Computed values

Q: What does hybrid DFT (HSE06) give for double perovskite Ba2NiMoO6?
A: The absorption edge at α = 10 μm⁻¹ is 4.168 eV, the reflectance R at λ = 589 nm is 15.25 %, the refractive index at 589 nm is 2.281, the extinction coefficient κ (λ = 589 nm) is 0.000, the refractive index at 193 nm is 1.379 and the extinction coefficient κ (λ = 193 nm) is 0.581.

Task: estimate the SevenNet-0 (machine-learned potential) result for LaYCu2Si2 in P-3m1.
Answer: minimum optical phonon frequency ω_min at the Γ point (imaginary modes negative) 78.27 cm^-1

Task: estimate the DFT (r2SCAN) result for Ni3Sn in Fm-3m.
Answer: lattice parameter a 5.869 Å, density 9.685 g/cc, mean nearest-neighbor separation 2.541 Å, shortest center-to-vertex distance in the Ni coordination polyhedron 2.541 Å and largest Ni–ligand distance in the first coordination shell 2.541 Å
In experiments on Ni3Sn (Fm-3m), a = 5.98 Å (Fe3Al type (D0_3)).

Task: estimate the SevenNet-l3i5 (machine-learned potential) result for Rh5CoAl6 in Cmmm.
Answer: bulk modulus B_0 200 GPa

Q: What does DFT (r2SCAN) give for Ta4WTe10 in R3m?
A: The density of states within about 0.4 eV of the Fermi energy is 0.552 states/eV per atom.

Task: estimate the DFT (PBEsol) result for YAgSn in P63mc.
Answer: density of states within about 0.2 eV of the Fermi energy 0.176 states/eV per atom

Q: What does DFT (PBEsol) give for ZnHfO3 in R3c?
A: The elastic stiffness constant C13 is 128.5 GPa, the elastic stiffness constant C33 is 258.4 GPa, the elastic stiffness constant C44 is 79.72 GPa, the Poisson's ratio ν_H in the Hill approximation is 0.315, the polycrystalline longitudinal elastic wave velocity v_l is 5.875 km/s and the v_t (polycrystal) is 3.052 km/s.

Q: What does OFR2 give for In2AlSb3 in I4/mmm (-1.5% uniaxial strain along [110])?
A: The calculated energy gap is 0.0 eV.

Task: estimate the rVV10 result for V3HfSSe7 in Cm.
Answer: formation energy from the elements -0.8 eV atom⁻¹

Task: estimate the v2-sregTM result for InVF6 in Fm-3m.
Answer: calculated energy gap 0.0 eV

Q: What does rSCAN give for Cs2ZnClI3 in Immm (on the lattice of Cs2CdClI3)?
A: The calculated energy gap is 2.2 eV.

Q: What does SevenNet-l3i5 (machine-learned potential) give for Hf3In5 in Pmmm?
A: The bulk modulus B_0 is 87 GPa.